Calculated properties

## IrPtAl4 (C2/m)
DFT (PBEsol) results
density of states within about 0.2 eV of the Fermi level: 0.258 states/eV per atom
shear modulus (Hill average): 82.63 GPa
Young's modulus (Hill average): 214.2 GPa
Drude plasma energy (mean over directions): 4.138 eV
resistivity times mean free path, ρλ (mean over directions): 19.67 10⁻¹⁶ Ω m²
Poisson's ratio (Hill average): 0.296

## vanadium monoboride (VB) (Pnma), fixed MnB cell
optB88-vdW results
density of states within about 0.2 eV of the Fermi level: 0.238 states/eV per atom

## BaAgSn (Imm2)
DFT (r2SCAN) results
density of states within about 0.2 eV of the Fermi level: 0.278 states/eV per atom
Drude plasma energy (mean over directions): 1.818 eV
resistivity times mean free path, ρλ (mean over directions): 69.48 10⁻¹⁶ Ω m²

## SrSi2 (P63/mmc)
DFT (PBEsol) results
density of states within about 0.2 eV of the Fermi level: 0.387 states/eV per atom
shear modulus (Hill average): 27.56 GPa
Young's modulus (Hill average): 71.56 GPa
Drude plasma energy (mean over directions): 4.720 eV
Drude plasma energy (in the basal plane): 5.184 eV
resistivity times mean free path, ρλ (mean over directions): 16.49 10⁻¹⁶ Ω m²

## Hf$_2$O (P4$_2$/mnm)
DFT (r2SCAN) results
density of states within about 0.2 eV of the Fermi level: 0.395 states/eV per atom
Drude plasma energy (mean over directions): 3.975 eV
Drude plasma energy (in the basal plane): 3.936 eV
Drude plasma energy (along c): 4.052 eV
resistivity times mean free path, ρλ (mean over directions): 15.89 10⁻¹⁶ Ω m²
resistivity times mean free path, ρλ (in the basal plane): 16.42 10⁻¹⁶ Ω m²

## zinc monoarsenide (ZnAs) (P$\bar{1}$)
DFT (LDA) results
density of states within about 0.2 eV of the Fermi level: 0.057 states/eV per atom

## Pd$_3$Al$_2$ (I4/mmm)
DFT (PBEsol) results
density of states within about 0.2 eV of the Fermi level: 0.320 states/eV per atom
Drude plasma energy (mean over directions): 6.986 eV
Drude plasma energy (in the basal plane): 7.557 eV
Drude plasma energy (along c): 5.674 eV
resistivity times mean free path, ρλ (mean over directions): 9.365 10⁻¹⁶ Ω m²
resistivity times mean free path, ρλ (in the basal plane): 7.847 10⁻¹⁶ Ω m²

## TaNi$_2$B$_2$ (I4/mmm)
DFT (PBEsol) results
density of states within about 0.2 eV of the Fermi level: 0.566 states/eV per atom
shear modulus (Hill average): 180.8 GPa
Young's modulus (Hill average): 451.8 GPa
elastic constant C11: 484.1 GPa
elastic constant C12: 224.2 GPa
elastic constant C13: 187.1 GPa

## Ta4GaGeC2 (P-6m2)
r²SCAN+D3(BJ)-ATM+SOC results
density of states within about 0.2 eV of the Fermi level: 0.348 states/eV per atom

## YSc$_2$InN (P4/mmm), -0.75% uniaxial deformation along [110]
MS-B86bl results
density of states within about 0.2 eV of the Fermi level: 0.481 states/eV per atom
energy relative to the unstrained cell: 0.950 meV/atom
uniaxial stress, positive in tension: -1.604 GPa

## CuNiSn$_4$ (P4/mmm)
hybrid DFT (HSE06) results
density of states within about 0.2 eV of the Fermi level: 0.339 states/eV per atom

## WRh$_2$Cu (I4/mmm)
r²SCAN+rVV10 results
density of states within about 0.2 eV of the Fermi level: 0.414 states/eV per atom
mean Fermi velocity: 5.921 10⁵ m/s

## Sc2HfGa (P4/mmm)
hybrid DFT (HSE06) results
density of states within about 0.2 eV of the Fermi level: 0.692 states/eV per atom
mean Fermi velocity: 3.846 10⁵ m/s
shear modulus (Hill average): 53.32 GPa
Young's modulus (Hill average): 131.7 GPa
elastic constant C11: 152.9 GPa
elastic constant C12: 25.28 GPa

## TaPtCu$_4$ (F$\bar{4}$3m)
DFT (r2SCAN) results
density of states within about 0.2 eV of the Fermi level: 0.513 states/eV per atom
Drude plasma energy (mean over directions): 3.971 eV
resistivity times mean free path, ρλ (mean over directions): 11.66 10⁻¹⁶ Ω m²

## W4Mo (C2/m)
vdW-DF-C09 results
density of states within about 0.2 eV of the Fermi level: 0.490 states/eV per atom

## La$_2$CuZn (R3m)
optPBE-vdW results
density of states within about 0.2 eV of the Fermi level: 1.120 states/eV per atom
mean Fermi velocity: 2.717 10⁵ m/s

## Ca2Cu (I4/mmm)
DFT (PBEsol) results
remark: doubtful
density of states within about 0.2 eV of the Fermi level: 0.878 states/eV per atom

## Ag$_8$Al (I4/mmm), -3% (110) biaxial strain
mBEEF results
density of states within about 0.2 eV of the Fermi level: 0.266 states/eV per atom

## Hf$_4$ON (Cmmm), fixed Hf$_4$CN cell
mBEEF results
density of states within about 0.2 eV of the Fermi level: 0.394 states/eV per atom

## Ti$_3$GaB$_4$ (Pmmm)
hybrid DFT (HSE06) results
density of states within about 0.2 eV of the Fermi level: 0.247 states/eV per atom

## YLuCuO2 (I4mm)
hybrid DFT (HSE06) results
density of states within about 0.2 eV of the Fermi level: 0.162 states/eV per atom

## Pd$_3$Rh (Pm$\bar{3}$m)
PBEsol+SOC results
density of states within about 0.2 eV of the Fermi level: 1.819 states/eV per atom

## Ta$_2$ZrV$_2$N$_5$ (P3m1)
WC results
density of states within about 0.2 eV of the Fermi level: 0.261 states/eV per atom

## TaMoPt$_2$ (Pmmm)
hybrid DFT (HSE06) results
density of states within about 0.2 eV of the Fermi level: 0.521 states/eV per atom
mean Fermi velocity: 4.443 10⁵ m/s

## Au$_3$Ag$_2$In (P$\bar{6}$m2)
DFT (r2SCAN) results
density of states within about 0.2 eV of the Fermi level: 0.256 states/eV per atom

## SrZnSi (P6$_3$/mmc)
vdW-DF-cx results
density of states within about 0.2 eV of the Fermi level: 0.238 states/eV per atom

## SrAg$_2$Si$_2$ (I4/mmm)
DFT (r2SCAN) results
density of states within about 0.2 eV of the Fermi level: 0.286 states/eV per atom
Drude plasma energy (mean over directions): 5.369 eV
Drude plasma energy (in the basal plane): 5.024 eV
Drude plasma energy (along c): 5.998 eV
resistivity times mean free path, ρλ (mean over directions): 15.38 10⁻¹⁶ Ω m²
resistivity times mean free path, ρλ (in the basal plane): 17.40 10⁻¹⁶ Ω m²

## Pd$_4$AuSn (C2/m), +1.5% uniaxial deformation along [001], cell otherwise fixed
HSEsol results
density of states within about 0.2 eV of the Fermi level: 0.292 states/eV per atom
energy relative to the unstrained cell: 2.263 meV/atom
uniaxial stress, positive in tension: 3.107 GPa

## Mo2GeSn (R-3m)
PBEsol+SOC results
density of states within about 0.2 eV of the Fermi level: 0.828 states/eV per atom

## Mo2Rh (Cmme)
BLYP results
density of states within about 0.2 eV of the Fermi level: 0.799 states/eV per atom

## Sc$_2$HfSe$_4$ (Cmmm)
DFT (LDA) results
density of states within about 0.2 eV of the Fermi level: 0.467 states/eV per atom

## Ag$_3$Ge (Pm$\bar{3}$m)
DFT (PBEsol) results
density of states within about 0.2 eV of the Fermi level: 0.330 states/eV per atom
mean Fermi velocity: 10.14 10⁵ m/s
Drude plasma energy (mean over directions): 7.596 eV
resistivity times mean free path, ρλ (mean over directions): 9.329 10⁻¹⁶ Ω m²